Simulation summary

We ran r2SCAN+rVV10 on a neutral platinum-on-palladium antisite (Pt_Pd) in PtPdS₄ (platinum palladium sulfide) [P2₁/c] (24-atom cell) and found that its average outward relaxation of the first-neighbor shell around the defect is -0.014 Å and its maximum atomic displacement in the host lattice is 0.023 Å.
When a neutral vacant palladium site (Va_Pd) (14-fold site) in CaPd₄Ga₂Al intermetallic [R3̄m] (32-atom cell) is calculated with r²SCAN, the average outward relaxation of the first-neighbor shell around the defect is -0.029 Å and the maximum atomic displacement in the host lattice is 0.188 Å.
We ran PBEsol on a neutral vacant titanium site (Va_Ti) (site 3 of 7) in WTi₇Si₅Ge₃ [Pm] (32-atom cell) and found that its average outward relaxation of the first-neighbor shell around the defect is -0.075 Å and its maximum atomic displacement in the host lattice is 0.202 Å.
We ran r²SCAN on a neutral vacant selenium site (Va_Se) in AgInSeO₅ [C2/c] (32-atom cell) and found that its average outward relaxation of the first-neighbor shell around the defect is 0.314 Å and its maximum atomic displacement in the host lattice is 1.464 Å.
We ran r²SCAN on a neutral gold-on-vanadium antisite (Au_V) (site 2 of 3) in V₅Au intermetallic [Cmmm] (24-atom cell) and found that its average outward relaxation of the first-neighbor shell around the defect is 0.040 Å and its maximum atomic displacement in the host lattice is 0.121 Å.
We ran r²SCAN on a neutral vacant nickel site (Va_Ni) in HfZr₂Ni₄Bi₄ intermetallic [Fmm2] (33-atom cell) and found that its average outward relaxation of the first-neighbor shell around the defect is -0.045 Å and its maximum atomic displacement in the host lattice is 0.075 Å.
When a neutral magnesium-on-indium antisite (Mg_In) in MgIn₂ intermetallic [I4/mmm] (27-atom cell) is calculated with PBEsol, the average outward relaxation of the first-neighbor shell around the defect is -0.018 Å and the maximum atomic displacement in the host lattice is 0.078 Å.
When a neutral vacant tantalum site (Va_Ta) (site 3 of 3) in Ta₃W₃Mo intermetallic [Cm] (28-atom cell) is calculated with r²SCAN, the average outward relaxation of the first-neighbor shell around the defect is -0.035 Å and the maximum atomic displacement in the host lattice is 0.071 Å.
When a neutral vacant arsenic site (Va_As) in Mg₄Rh₇As₆ (magnesium rhodium arsenide) [Im3̄m] (34-atom cell) is calculated with r²SCAN, the average outward relaxation of the first-neighbor shell around the defect is 0.086 Å and the maximum atomic displacement in the host lattice is 0.246 Å.
We ran r²SCAN on a neutral vacant yttrium site (Va_Y) in YRh₇ intermetallic [Fm3̄m] (32-atom cell) and found that its average outward relaxation of the first-neighbor shell around the defect is -0.124 Å and its maximum atomic displacement in the host lattice is 0.124 Å.
We ran r²SCAN on a neutral rhodium-on-niobium antisite (Rh_Nb) in TaNbMoRh intermetallic [F4̄3m] (32-atom cell) and found that its average outward relaxation of the first-neighbor shell around the defect is 0.061 Å and its maximum atomic displacement in the host lattice is 0.110 Å.
When a neutral Ir vacancy in Ru6IrAg [P4/mmm] (32-atom cell) is calculated with r²SCAN, the average outward relaxation of the first-neighbor shell around the defect is -0.061 Å and the maximum atomic displacement in the host lattice is 0.088 Å.
We ran r²SCAN on a neutral Se vacancy (site 1 of 2) in Y2Se3 [C2/m] (30-atom cell) and found that its average outward relaxation of the first-neighbor shell around the defect is 0.126 Å and its maximum atomic displacement in the host lattice is 0.215 Å.
We ran HSE06 on a neutral B vacancy (site 2 of 2) in BaBS3 [P1] (30-atom cell) and found that its average outward relaxation of the first-neighbor shell around the defect is -0.299 Å and its maximum atomic displacement in the host lattice is 1.179 Å.
When a neutral vacant scandium site (Va_Sc) (next to 4 Hf, 4 Mg and 4 Sc) in Mg₃Sc₄Hf intermetallic [P4/mmm] (32-atom cell) is calculated with r²SCAN, the average outward relaxation of the first-neighbor shell around the defect is -0.013 Å and the maximum atomic displacement in the host lattice is 0.095 Å.
We ran HSE06 on a neutral vacant sulfur site (Va_S) (next to 4 Zn) in MgZn₅S₃Se₃ [Cm] (36-atom cell) and found that its average outward relaxation of the first-neighbor shell around the defect is -0.067 Å and its maximum atomic displacement in the host lattice is 0.661 Å.
When a neutral iron-on-aluminum antisite (Fe_Al) in ordered FeIr₂Ga₀.₅Al₀.₅ [P4/mmm] (32-atom cell) is calculated with PBEsol, the average outward relaxation of the first-neighbor shell around the defect is 0.022 Å and the maximum atomic displacement in the host lattice is 0.059 Å.
We ran r²SCAN on a neutral vacant osmium site (Va_Os) in Cs₂OsCl₆ (cesium osmium chloride) [Fm3̄m] (36-atom cell) and found that its average outward relaxation of the first-neighbor shell around the defect is 0.673 Å and its maximum atomic displacement in the host lattice is 0.673 Å.
We ran r²SCAN on a neutral vacant zinc site (Va_Zn) in Mg₃Zn₂Sn intermetallic [P4/mmm] (54-atom cell) and found that its average outward relaxation of the first-neighbor shell around the defect is -0.018 Å and its maximum atomic displacement in the host lattice is 0.170 Å.
We ran r²SCAN on a neutral vanadium-on-molybdenum antisite in V₂MoCr intermetallic [Fm3̄m] (32-atom cell) and found that its average outward relaxation of the first-neighbor shell around the defect is -0.009 Å and its maximum atomic displacement in the host lattice is 0.035 Å.
We ran r²SCAN on a neutral vacant palladium site (Va_Pd) in CaPd₂In₇ intermetallic [I4/mmm] (30-atom cell) and found that its average outward relaxation of the first-neighbor shell around the defect is -0.069 Å and its maximum atomic displacement in the host lattice is 0.124 Å.
When a neutral Ga vacancy (2-fold site) in CrGa3 [P42/mnm] (32-atom cell) is calculated with r²SCAN (remark: doubtful), the average outward relaxation of the first-neighbor shell around the defect is 0.021 Å and the maximum atomic displacement in the host lattice is 0.116 Å.
We ran r²SCAN on a neutral vacant arsenic site (Va_As) (next to 6 Hf) in Hf₃VC₂As₂ [P3m1] (32-atom cell) and found that its average outward relaxation of the first-neighbor shell around the defect is -0.006 Å and its maximum atomic displacement in the host lattice is 0.056 Å.
When a neutral vacant germanium site (Va_Ge) in ordered Ge₀.₁₂₅Si₀.₈₇₅ [I4̄2m] (32-atom cell) is calculated with r²SCAN, the average outward relaxation of the first-neighbor shell around the defect is -0.014 Å and the maximum atomic displacement in the host lattice is 0.072 Å.
We ran r²SCAN on a neutral Zn vacancy (next to 2 Rh and 10 Zn) in RhZn7 [Fm-3m] (32-atom cell) and found that its average outward relaxation of the first-neighbor shell around the defect is -0.038 Å and its maximum atomic displacement in the host lattice is 0.094 Å.
When a neutral vacant palladium site (Va_Pd) (next to 2 Mg, 4 Mn and 6 Pd) in MgMn₂Pd₅ intermetallic [I4/mmm] (32-atom cell) is calculated with r²SCAN, the average outward relaxation of the first-neighbor shell around the defect is -0.034 Å and the maximum atomic displacement in the host lattice is 0.089 Å.
We ran r²SCAN on a neutral vacant copper site (Va_Cu) in Ni₅Cu₄ intermetallic [I4/mmm] (27-atom cell) and found that its average outward relaxation of the first-neighbor shell around the defect is -0.027 Å and its maximum atomic displacement in the host lattice is 0.047 Å.
When a neutral vacant barium site (Va_Ba) in BaB₆ (barium boride) [Pm3̄m] (56-atom cell) is calculated with r²SCAN, the average outward relaxation of the first-neighbor shell around the defect is -0.020 Å and the maximum atomic displacement in the host lattice is 0.021 Å.
We ran r²SCAN on a neutral Ru vacancy in Ti2RuRh [Fm-3m] (32-atom cell) and found that its average outward relaxation of the first-neighbor shell around the defect is -0.060 Å and its maximum atomic displacement in the host lattice is 0.060 Å.
We ran PBEsol on a neutral Zr vacancy in Zr3PdAu2Zn3 [P-62m] (27-atom cell) and found that its average outward relaxation of the first-neighbor shell around the defect is -0.043 Å and its maximum atomic displacement in the host lattice is 0.081 Å.
When a neutral silver-on-gold antisite (Ag_Au) (site 3 of 4) in Au₉Ag₂Sn intermetallic [P4/mmm] (24-atom cell) is calculated with r²SCAN, the average outward relaxation of the first-neighbor shell around the defect is -0.001 Å and the maximum atomic displacement in the host lattice is 0.017 Å.
We ran r²SCAN on a neutral Cd-on-Zn antisite in Cd3ZnS2Se2 [Cmm2] (32-atom cell) and found that its average outward relaxation of the first-neighbor shell around the defect is 0.171 Å and its maximum atomic displacement in the host lattice is 0.177 Å.